Calculated properties

tetragonal Al5P4Sb (I-4), neutral P self-interstitial (P_i), calculated in a cell of 40 atoms by HSE06 => max. displacement of host atoms 0.739 Å
RhPd2Cu5 (I4/mmm), neutral Rh-on-Pd antisite, 32-atom cell by rev-vdW-DF2 => electronic density of states near the Fermi level (within about 0.4 eV) 0.960 states/eV per atom
monoclinic barium indium arsenide Ba3In2As4 (C2/m) by PBEsol => electronic density of states near the Fermi level (within about 0.4 eV) 0.121 states/eV per atom
intermetallic ScAuZnAl, slab model of the (110) surface, thickness ≈ 9 Å, Cd substituted for the outermost Zn by r2SCAN => WF 4.19 eV
ZrAg4 (Immm), (001) surface, 21.8 Å film by HSE06 => electronic density of states near the Fermi level (within about 0.2 eV) 0.384 states/eV per atom
orthorhombic Ge3Si (Pmc21), Al atom occupying a Ge lattice site (Al_Ge) (site 3 of 3), substitution level 1/24 by MS2 (remark: doubtful: it includes the strain energy of another functional's geometry) => substitution energy 0.41 eV
orthorhombic TlGeI3(010) (Pnma), 4.3 Å thick film by HSE06 => EA 2.95 eV
orthorhombic niobium vanadium oxide NbVO5 (Pmn21) by HSE06+D3 => volumetric mass density 4.108 g/cm3, avg. NN distance r_NN 1.749 Å, unit-cell edge length a 3.683 Å, unit-cell edge length b 4.012 Å, c 12.24 Å, mean nearest-neighbour (NN) distance of vanadium for a coordination number of 5 1.837 Å
trigonal intermetallic Sc3Ir2NiSn3 (P31m), neutral Sn on the Ir site (Sn_Ir), calculated in a cell of 27 atoms by r2SCAN => avg. 1NN radial relaxation around the defect (+ outward, − inward) 0.140 Å, max. displacement of host atoms 0.271 Å
In4S2Se3Te, freestanding sheet by HSE06 (remark: doubtful) => EA 5.35 eV
hexagonal tantalum niobium vanadium nitride Ta2NbVN4(11-20) (P-6m2), 5.8 Å thick film by r2SCAN => avg. NN distance r_NN 2.061 Å, z_max − z_min of the slab's atomic positions 4.286 Å, minimum interatomic distance 1.958 Å
Ga2AlB2As5 (Cm), (010) surface, 3.7 Å film by r2SCAN => theoretical VBM–CBM gap 1.72 eV
Pt2Pd2Ni5 (C2/m) by optPBE-vdW (remark: doubtful: it includes the strain energy of another functional's geometry) => E_form -0.02 eV per atom
tetragonal intermetallic TiCu5In2 (P4/mmm), neutral Cu vacancy defect (Vac_Cu) (8-fold site), 32-atom cell, μ_i = μ_i(pure element) by optPBE-vdW (remark: doubtful: it includes the strain energy of another functional's geometry) => formation enthalpy 0.27 eV
rhombohedral chromium titanium zirconium nitride CrTi2ZrN4(11-20) (R3m), 6.1 Å thick film by PBEsol => avg. NN distance r_NN 1.984 Å, z_max − z_min of the slab's atomic positions 4.677 Å, minimum interatomic distance 1.914 Å
rhombohedral intermetallic Sr2IrZn (R3m) by PBEsol => bulk elastic modulus 27 GPa
tetragonal intermetallic VCoPtPd(100) (I-4m2), 9.3 Å thick film by PBEsol (remark: doubtful) => net magnetic moment μ 0.06 μ_B/atom
YZrMo4 (F-43m), Hf substituting for Zr, 1 in 4 by HSE06 => electronic density of states near the Fermi level (within about 0.4 eV) 0.722 states/eV per atom
Ba2Pt6SiAs (R-3m) by rev-vdW-DF2 => electronic density of states near the Fermi level (within about 0.2 eV) 0.404 states/eV per atom
tetragonal intermetallic Pu2Pt2In (P4/mbm) by PBEsol+SOC (remark: not the ground state) => electronic density of states near the Fermi level (within about 0.4 eV) 2.250 states/eV per atom, maximum atom-resolved spin moment 4.522 μB, largest magnitude of the atomic orbital moment μ_L 2.621 μB
rhombohedral intermetallic CoPt2Al4(0001) (R-3m), 13.5 Å thick film by HSE06 (remark: doubtful: it includes the strain energy of another functional's geometry) => surface energy γ 1.52 J m-2
tetragonal nickel gallium phosphide Ni7GaP2(100) (I4/mmm), 7.2 Å thick film by r²SCAN+rVV10 => WF 4.76 eV
trigonal Ti3GaCN (P-3m1), neutral Ti vacancy defect (Vac_Ti) (next to 6 N), calculated in a cell of 48 atoms by r2SCAN => electronic density of states near the Fermi level (within about 0.4 eV) 0.347 states/eV per atom
tetragonal intermetallic NbRh5In4 (P4/mmm) by r2SCAN => electronic density of states near the Fermi level (within about 0.2 eV) 0.538 states/eV per atom